At the ωB97M-V//r²SCAN+rVV10 level, the etch step *OH + *OH → *O + H2O(g) (H2O forming from OH and a neighbouring OH; once the site has reacted with 2 HF) on unmodified anatase TiO₂(101) (1.16 nm² cell) (remark: not checked against measurements; a better way to the gas may need less; the initial surface may have a lower form) shows an overall barrier (largest rise from any state to a later one, desorption included) of 1.17 eV.
At the rev-vdW-DF2//r²SCAN+rVV10 level, the etch step *RuBr + *Br → RuBr2(g) (the Ru is an adatom, and takes Br from the terrace) on Br-covered Ru(0001) (1.0 Br atoms per nm² on the terrace) (1.01 nm² cell) (remark: not checked against measurements; a higher saddle may lie on the way; the open-shell product is less sure) shows an overall barrier (largest rise from any state to a later one, desorption included) of 5.54 eV.
According to rev-vdW-DF2, O migration at Ir(111) (toward the bulk) (the most weakly bound atom of an adsorbed layer of 10.3 O atoms/nm² (6 per cell), with the others left on the surface, from its most stable site on the surface to that up to 2.15 Å deep) (remark: not checked against measurements; the saddle leads to a state with a displaced host atom) has an overall barrier (without zero-point energy) of 2.42 eV, a zero-point correction to the barrier of -0.01 eV and a rate prefactor (300 °C) of 6e+12 s⁻¹.
At the RPBE on rescaled rev-vdW-DF2 geometries level, O out-diffusion at the Al-terminated θ-CuAl₂(001) surface (1.4 O atoms/nm², from its most stable site up to 2.15 Å deep to that on the surface) (remark: not checked against measurements) shows an overall barrier (without zero-point energy) of 0.91 eV.